Mg<sub>4</sub>Y<sub>3</sub>Sr (P4/mmm, no. 123) / PBEsol+U / DOS near E<sub>F</sub> (about ±0.2 eV) 1.219 states/eV per atom
NiV (Pm-3m, no. 221) / PBEsol+SOC / DOS near E<sub>F</sub> (about ±0.2 eV) 1.717 states/eV per atom / largest local magnetic moment (spin contribution) 0.816 μB / maximum absolute m<sub>orb</sub> over all atomic sites 0.016 μB